Computed values

When the (N_O–Li_Mg) defect complex in periclase (MgO) (global-minimum configuration found for each charge state) is calculated with DD-r2SCAN (remark: the supercell may bias an open shell's anisotropy; not checked against measurements), the minimum eigenvalue of the elastic dipole tensor P(q = -1), electron chemical potential at the VBM (positive for a defect that expands the host) is 3.4 eV, the second-largest principal value of the elastic dipole tensor Pij at q = -1 with the Fermi level at the valence band edge (positive sign for expansion) is 4.0 eV and the largest elastic dipole eigenvalue at charge -1, Fermi energy at the valence-band maximum (positive if the lattice expands) is 4.0 eV.
When interstitial N in zinc-blende GaAs [F-43m] (in its lowest form at each charge) is calculated with r²SCAN, the minimum eigenvalue of the elastic dipole tensor P(q = -1), electron chemical potential at the VBM (positive for a defect that expands the host) is -0.4 eV, the second-largest principal value of the elastic dipole tensor Pij at q = -1 with the Fermi level at the valence band edge (positive sign for expansion) is 4.1 eV and the largest elastic dipole eigenvalue at charge -1, Fermi energy at the valence-band maximum (positive if the lattice expands) is 11.2 eV.